polar orthorhombic (Pca21) Hf0.5Zr0.5O2 with Ce on 6.25% of the cation sites ((111) film at -2% biaxial strain, one quasi-random Hf15Zr15Ce2O64 cell, single domain, axis 1 the long one and 3 along the polarization as counted from fluorite) was studied in r2SCAN+rVV10 (remark: not checked against measurements), where its substrate-clamped piezoelectric constant d33,f in the out-of-plane direction equals -3.81 pm/V.

a parallel-plate capacitor of wurtzite-type ZnO(0001) with both Pt(111) plates grounded (8 cation planes thick, fcc Pt strained to fit the film, abrupt single-domain model, at the interface that the polarization points away from) was studied in r2SCAN+rVV10 (remark: not checked against measurements), where its film–electrode spacing, measured from the outermost cations to the first electrode plane equals 2.71 Å, its out-of-plane buckling of the electrode's atomic layer adjacent to the film equals 0.26 Å, its Bader charge summed over the near half of the electrode, per interface area equals 1.98 e/nm², its avg. Bader charge, outermost film O equals -1.13 e and its maximum height of the film's O atoms above its outermost cation plane equals 0.59 Å.

Within r²SCAN, an In atom (neighbours O at 2.04, 2.07, 2.14, 2.16 and 2.30 Å; nearest metal Ga at 2.99 Å; 3.68 Å from the defect) at an O vacancy holding one H (charge 0; as H on metal; the missing O was bonded to 2 In and 1 Ga; nearest metals Ga at 1.7 Å, In at 2.7 Å, Zn at 3.3 Å, Ga at 3.3 Å and In at 3.4 Å) in amorphous InGaZnO4 of low density (4.75 g/cm³) (remark: not checked against measurements; a learned potential made the glass; this method's Ga and In couplings were 30 to 70% too small in two measured radicals; the isotropic part lacks core polarization) is found to have a ¹¹⁵In Fermi contact hyperfine coupling of 73.8 MHz, a weakest principal hyperfine coupling to the indium-115 nucleus of 72.2 MHz, an A_mid(¹¹⁵In) (hyperfine principal value of intermediate magnitude) of 72.7 MHz and a ¹¹⁵In hyperfine coupling tensor principal component (largest in magnitude) of 76.5 MHz.

The reaction O-H* + MoCp2H2 → O-MoH(C5H5)2* + H2 (MoCp2H2 = bis(cyclopentadienyl)dihydridomolybdenum) at a full inhibitor layer of bis(dimethylamino)dimethylsilane (bound by SiMe2(NMe2)2 + H* → SiC4H12N* + C2H7N; 2.1 per nm²), less one molecule per cell, on a-SiO₂ with a surface OH coverage of 4.1 per nm² (1.45 nm² periodic slab, gas held at 10 Pa) was studied in transition-state theory on optB88-vdW//r2SCAN+rVV10 (remark: not checked against measurements; a spectator ligand has slipped on or left its metal; includes a rearrangement of the surface; one patch of a glass that a learned potential made; the reference layer relaxed to a lower form; the slab has a lower form; with estimated vibrations), where its Arrhenius parameter Ea for the rate constant from the adsorbed state at 250 °C equals 2.52 eV, its decadic logarithm of the rate coefficient in s⁻¹ for reaction out of the adsorbed state at 250 °C equals -11.6, its log10 of the reverse rate constant in s⁻¹ at 250 °C equals -10.0 and its decadic logarithm of the reaction probability per incident molecule at 250 °C equals -19.8.

polar orthorhombic (Pca21) ZrO2 with Ca on 3.12% of the cation sites and compensating vacancies on 1.56% of the O sites ((111) film at -2% biaxial strain, one quasi-random Zr31CaO63 cell) was studied in PBEsol (remark: not checked against measurements), where its lattice parameter a equals 5.214 Å, its lattice constant b equals 5.024 Å and its c-axis lattice constant equals 5.061 Å.

Within ωB97M-V//r2SCAN+rVV10, OH/α-Al₂O₃(0001) (clean surface) (molecular adsorption, coverage 0.73 nm⁻²) (remark: not checked against measurements) is found to have an adsorption energy, defined as E(adsorbate/surface) − E(surface) − E(free adsorbate) of -1.48 eV.

Within r2SCAN+rVV10, the reaction Br* + H* → HBr(g) (recombinative desorption) at two bonded surface atoms (Si-Br and Si-H) on otherwise hydrogen-terminated Si(110) surface (A = 1.25 nm² per surface cell) (remark: the saddle may be that of another motion) is found to have a ZPE contribution to the activation energy of -0.08 eV.

Within r2SCAN on r2SCAN+rVV10 geometries, an unsupported slab model of β-Ga₂O₃(001) built from 6 cation layers of the C2/m crystal (indices based on a 12.2 × 3.0 × 5.8 Å unit cell, 2×1 supercell, coverage of 4 H₂O per 37 Å² on each side) (remark: not checked against measurements) is found to have an energy relative to the bulk β (C2/m) phase and free H2O at 0 K of -160.0 meV per cation.